{"compound": "zinc and hafnium co-doped Al0.67Sc0.33N, hexagonal BN-like polymorph with planarity enforced, 4.17% and 4.17% of cation sites respectively", "system": "stress-free, one quasi-random Al28Sc16Hf2Zn2N48 cell", "method": "DFT (LDA)", "remark": "not checked against measurements", "lattice parameter a [Å]": 3.428, "c-axis lattice parameter [Å]": 4.274}
{"compound": "single Ni adatom at a type-A step edge (square microfacet) of Ag(111)", "method": "transition-state theory on RPBE with r2SCAN+rVV10's prefactor", "remark": "the same calculation in r2SCAN+rVV10 missed its lab check on barriers; functionals disagree on its spin; the prefactor is assumed, and may be tenfold off; only a scale, as the barrier is under 3 kT", "exchange-mediated step-descent rate per path, 400 °C [s⁻¹]": 1.9e+11}